DFT results

- Sc2In (0001) surface (P63/mmc), terminated by half a layer of Sc over ScIn: r²SCAN moment within spheres of topmost atoms (Sc) 0.59 μB
- K2Co(CO3)2·4H2O (100) surface (P21/c), terminated by H over O: r²SCAN+U+rVV10 moment within spheres of topmost atoms (Co) 2.63 μB
- Mn3Au11 (100) surface (C2/m), terminated by 2 Au over 2 Au and MnAu: r²SCAN moment within spheres of topmost atoms (Mn) 4.38 μB
- Ba6Fe8S15 (100) surface (I4/m), terminated by half a layer of Ba over 2 S: r²SCAN moment within spheres of topmost atoms (Fe) 3.10 μB
- CoBi3 (011) surface (P21/c), terminated by Bi over Bi and Bi: r²SCAN+rVV10 moment within spheres of topmost atoms (Co) 0.63 μB
- NdMn2Si2 (I4/mmm), (001) surface, ending in half a plane of Nd over Si: r²SCAN (remark: 4f moments left out) moment within spheres of topmost atoms (Mn) 3.53 μB
- Na2Cu(SO4)2·2H2O (010) surface (P21/c), terminated by H over O: r²SCAN moment within spheres of topmost atoms (Cu) 0.73 μB
- TlFe2S2 (Cmcm), (150) surface, ending in S over TlFe2: r²SCAN moment within spheres of topmost atoms (Fe) 3.07 μB
- Mn2TaSe6 (40-1) surface (C2/m), terminated by Se (out of MnSe) over Mn (out of MnSe) and Se: r²SCAN+rVV10 moment within spheres of topmost atoms (Mn) 3.61 μB
- Ni (10-11) surface (P63/mmc), terminated by half a layer of Ni over Ni and Ni: r²SCAN moment within spheres of topmost atoms (Ni) 0.92 μB
- U2Mo3Si4 (P21/c), (001) surface, ending in half a plane of Mo over 2 Si, U, Mo, U, 2 Si, 2 Mo and 2 Si: r²SCAN moment within spheres of topmost atoms (U) 2.32 μB, moment within spheres of topmost atoms (Mo) 0.20 μB
- YMoO4 (11-1) surface (C2/c), terminated by half a layer of O over Mo: r²SCAN+U moment within spheres of topmost atoms (Mo) 0.41 μB